{"formula": "zinc at the Σ19 (331)[1-10] symmetric tilt grain boundary in fcc copper", "case": "occupying Cu lattice sites, 3.59 solutes per nm²", "xc": "LAK + Landauer transport", "remark": "the same calculation in r2SCAN missed its lab check on pure metals' clean boundaries; may not be converged", "specific resistance added to the clean boundary's [fΩ m²]": 0.024, "specific resistance [fΩ m²]": 0.288, "mean electron reflection probability [%]": 24.9, "Landauer conductance per area [×10¹⁵ S/m²]": 0.8670}